Calculations on ordered SnSe0.5Te0.5 [P4/mmm] with DFT-r2SCAN (remark: without LO-TO splitting) yield a highest zone-center phonon of 71 cm-1.
Calculations on Bi2SnBa2 [Cmc21] with PET-OMat-S (machine-learned potential) (remark: without LO-TO splitting) yield a highest zone-center phonon of 126 cm-1.
Calculations on Hg5ZnS4TeSe [Pm] with Stillinger-Weber (force field) (remark: without LO-TO splitting) yield a highest zone-center phonon of 413 cm-1.
Calculations on CrTaNbN3 [P3m1] with PET-OMat-S (machine-learned potential) (remark: without LO-TO splitting) yield a highest zone-center phonon of 541 cm-1.
With EAM (force field), we obtain for PbAu7 [Fm-3m] (remark: without LO-TO splitting) a highest zone-center phonon of 143 cm-1.
With PET-OMat-S (machine-learned potential), we obtain for Ti2MoCu [Fm-3m] (remark: without LO-TO splitting) a highest zone-center phonon of 236 cm-1.
With DFT-PBEsol, we obtain for AlBa2SbO6 [Fm-3m] (on the lattice of Sr2AlSbO6) (remark: without LO-TO splitting) a highest zone-center phonon of 802 cm-1.
Calculations on C28H20N2O2S2 [P21/c] (at 2 GPa) with rVV10 (remark: without LO-TO splitting) yield a highest zone-center phonon of 3192 cm-1.